{"compound": "Ga dangling bond (backed by two As and one O) with added F near the interface of Al2O3 on cation-terminated In0.5Ga0.5As(001)", "system": "In0.5Ga0.5As side of interface 2 with Al2O3 (lower In0.5Ga0.5As(001) face, cation-terminated), distance 0.3 Å", "method": "HISS", "remark": "one site in one model; shallow levels aren't counted; a lower structure may be missing; the passivant also bonds to other atoms", "thermodynamically stable charge state for all Fermi levels in the In0.5Ga0.5As gap [e]": 0.00}